Simulation summary

one hydrogen atom introduced into the amorphous W64B20N16 structure, single-cell result, most stable binding site, local environment W 1.85, W 1.88, B 2.26 Å, without zero-point energy; r2SCAN meta-GGA (remark: not checked against measurements; a learned potential made the glass); solution energy at the most stable site (per atom, from H2 gas) -0.02 eV
interface model of monoclinic HfO2(001) on a-SiO2, O atom (bonded to 2 Hf at 1.95 to 1.97 Å with an angle of 112°; 4.5 Å from the defect's centre; 0.3 Å into the monoclinic HfO2 from the interface) at interstitial H (charge -1; 4.1 Å into the amorphous SiO2 from the interface) in a stack; r2SCAN ΔSCF on HSE06 geometries (remark: atoms' shifts narrowly missed their lab check; one small model of the interface); core-level O 1s binding-energy shift (relative to the same atom without the defect) -2.45 eV
interstitial O near the interface of SiO2 on Si(110), 0.3 Å into the amorphous SiO2 from interface 1, bonded to 2 Si at charge 0, Fermi level at the VBM of Si, against O2 molecules; r2SCAN meta-GGA (remark: one site in one model; the defect moves or rebonds away from this site; not checked against measurements); formation energy (charge 0) -3.54 eV
a-InGaZnO (In:Ga:Zn = 2:1:1), O atom (bonded to 1 In and 2 Ga; 3.27 Å from the defect) at interstitial H (charge -1; as a hydroxyl; nearest metals Ga at 2.4 Å, In at 2.5 Å, Ga at 2.7 Å, Zn at 2.7 Å and In at 2.7 Å); LAK on r2SCAN geometries (remark: such values missed their lab check; a learned potential made the glass; metals trap two of the electrons, and in HSE06 such forms are almost never as stable as charge +1; includes a lasting rearrangement of the glass); quadrupole coupling C_Q of ¹⁷O 3.90 MHz
Be-doped 4H-SiC (P6₃mc, 1.3×10²¹ cm⁻³, 2.78% of C sites substituted), neutral impurity under periodic boundary conditions, cubic-like (k) site surrounded by 4 Si, site-symmetry group 3m, cell held at the undoped r2SCAN lattice, without spin-orbit coupling; r2SCAN meta-GGA (remark: not checked against measurements; another form is close in energy, and other methods may prefer it; the valence band edge is ill-defined); calculated mean energy of the lowest minority-spin impurity band in the gap (above the valence band edge) 0.79 eV; calculated bottom of the lowest minority-spin impurity band in the gap (above the valence band edge) 0.65 eV; calculated top of the lowest minority-spin impurity band in the gap (above the valence band edge) 0.94 eV; filling of the lowest minority-spin impurity band in the gap 91 %; share on Be of the lowest minority-spin impurity band in the gap 27 %; share on Be's neighbors of the lowest minority-spin impurity band in the gap 30 %
hydroxyl-covered β-Ga2O3(010) slab with 5.8 terminal and 5.8 bridging OH per nm² of surface, surface O atom (bonded to H and Ga, and to Ga of the adsorbate; donating an H bond to O; 0.5 Å below the adsorbate-free surface's top heavy atom; one of 2 alike) beside the adsorbed product of the step O-H* + O-GaEt2* → (O)2GaEt* + C2H6 (earlier: GaEt3 binds at O-H and loses Et as C2H6), coverage = 0.73/nm2; r2SCAN ΔSCF on r2SCAN+rVV10 geometries (remark: its lab check passed, but had no case like this; the product may have lower forms); core-level O 1s binding energy (from the vacuum level of the adsorbate-free surface, calibrated to one measured line) 536.36 eV; core-level O 1s binding-energy shift (relative to the substrate's own line) 0.62 eV; initial-state part of the O 1s shift (relative to the substrate's own line) -0.16 eV; final-state (screening) part of the O 1s shift (relative to the substrate's own line) 0.78 eV
diamond (C), osmium substitutional, charge +1, spin 1/2, about D2d symmetry, nucleus: C with 4 C at 1.53 to 1.55 Å, 3.93 Å from the atom with the most spin, mean of 4 alike; HSE06 hybrid DFT; isotropic ¹³C hyperfine coupling a 4.35 MHz; axial ¹³C hyperfine coupling b (A∥ = a + 2b) 1.06 MHz; net spin on the atom (in its Voronoi cell) 0.006 electrons; net s spin on the atom (in its PAW sphere) 0.001 electrons; net p spin on the atom (in its PAW sphere) 0.004 electrons
monoclinic HfO2 in P21/c, W on Hf's site next to a vacancy of O, charge +1, spin 1/2, on the O site with 4 Hf at a mean 2.20 Å, about C1 symmetry, nucleus: Hf with 6 O at 2.04 to 2.20 Å, 3.4 Å from the atom with the most spin; HSE06 hybrid DFT (remark: hardly checked against measurements for such a metal; the isotropic part lacks core polarization); isotropic ¹⁷⁷Hf hyperfine coupling a -22.1 MHz; axial ¹⁷⁷Hf hyperfine coupling b (A∥ = a + 2b) -1.86 MHz
InGaZnO4 (amorphous), Ga atom (bonded to 5 O; 3.55 Å from the defect) at an O vacancy with one H 2.3 Å away (charge +1; as H on metal; the missing O was bonded to 1 In, 1 Ga and 2 Zn; the metals nearest to the vacant site are Ga at 2.0 Å, Zn at 2.2 Å, Zn at 2.4 Å, In at 3.0 Å and Ga at 3.1 Å); LAK on r2SCAN geometries (remark: such values missed their lab check; a learned potential made the glass); quadrupole coupling C_Q of ⁷¹Ga -25.8 MHz
B on the Si site at the tetragonal WSi2(110)/Si-terminated 3C-SiC(111) coincidence interface, solute on an Si site 0.9 Å from the interface, one per 0.71 nm², 4:9 cell match, 0.2° rotation, SiC strain -1.7% and -2.5%; r2SCAN meta-GGA (remark: not checked against measurements; an idealized interface, with no sites tried inside the SiC); segregation energy from a substitutional site in bulk WSi2 (negative if bound) 0.37 eV
interfacial Zr in the Mo(110)/Ti-TiN(111) coincidence interface (Ti-terminated TiN), one impurity atom per 0.98 nm², near-coincidence match of 14:13 surface cells, in-plane rotation 0.8°, misfit accommodated by straining TiN 0.2% and -2.7%; DFT (PBEsol) (remark: not checked against measurements; an idealized interface, with no sites tried inside the TiN); segregation energy from a substitutional site in bulk Mo (negative if bound) (most stable site) 0.11 eV
Cl-covered Ru(10-10) (6.5 Cl atoms per nm² on the terrace), etch step *RuCl3 + *Cl → RuCl4(g) (the Ru is an adatom, and takes Cl from the terrace), 0.92 nm² surface cell; RPBE//r2SCAN+rVV10 (remark: not checked against measurements; its electronic state is in doubt; r2SCAN+rVV10's magnetism here may be an artefact); reaction energy (to the adsorbed products, before desorption) 0.31 eV